Simulation summary

r2SCAN meta-GGA run on MgS2Zr (P6_3/mmc) finished: Debye temperature from elastic constants = 518.2 K
DFT (PBEsol) run on CeIn2 (Cmmm) finished: Debye temperature from elastic constants = 249.6 K
HSE06 hybrid DFT run on Lu3NbO7 (Pnma) finished: Debye temperature from elastic constants = 439.0 K
WC run on ScInPo2 (P-3m1) finished: Debye temperature from elastic constants = 158.7 K
DFT (PBEsol) run on Al5NiTaW (Pmm2) finished: Debye temperature from elastic constants = 464.9 K
DFT (PBEsol) run on B6Sb (R-3m) finished: Debye temperature from elastic constants = 848.9 K
optB88-vdW run on AuPb (P6_3/mmc) finished: Debye temperature from elastic constants = 120.7 K
DFT (PBEsol) run on gamma-manganese(IV) oxide (C2/m) (remark: not the ground state) finished: Debye temperature from elastic constants = 642.2 K
DFT (PBEsol) run on TaCr2Mo8 (C2/m) finished: Debye temperature from elastic constants = 446.4 K
SevenNet-0 (machine-learned potential) run on Pt2CuAl (Pmmm) finished: Debye temperature from elastic constants = 215.5 K
r2SCAN meta-GGA run on La2LuSn2 (Immm), on the lattice of La2ScSn2 finished: Debye temperature from elastic constants = 241.6 K
DFT-LDA run on CaPb2 (R-3m) finished: Debye temperature from elastic constants = 173.3 K
r2SCAN meta-GGA run on Mg6SeTe5 (C2/m) finished: Debye temperature from elastic constants = 307.5 K
SCAN run on Ba2O6SnZr (P4/mmm) finished: Debye temperature from elastic constants = 538.3 K
DFT (PBEsol) run on AlCrLa2O6 (P4/mmm) (remark: not the ground state) finished: Debye temperature from elastic constants = 636.9 K
DFT (PBEsol) run on ZrCo3Ge2Si2 (Pm) finished: Debye temperature from elastic constants = 377.2 K
r2SCAN meta-GGA run on AlAs6BGa4 (P3m1) finished: Debye temperature from elastic constants = 375.5 K
DFT (PBEsol) run on LaWO4 (Cmmm) finished: Debye temperature from elastic constants = 356.2 K
r2SCAN meta-GGA run on Ba4CuPdSi6 (Fmm2) finished: Debye temperature from elastic constants = 305.0 K
EAM (force field) run on FeNi3 (P6_3/mmc) finished: Debye temperature from elastic constants = 555.6 K; vs experiment: FeNi3 (phase not stated): Debye temperature 400 K (calorimetric, approximate value, specific heat)
DFT (PBEsol) run on AgAlSr2 (P2_1/m) finished: Debye temperature from elastic constants = 164.8 K
r2SCAN meta-GGA run on AuBa4Ni (C2/m) finished: Debye temperature from elastic constants = 101.5 K
DFT (PBEsol) run on HgSSe4Zn4 (I-4m2) finished: Debye temperature from elastic constants = 243.9 K
DFT (PBEsol) run on Ba5Bi2OSe (P4/mmm) finished: Debye temperature from elastic constants = 183.1 K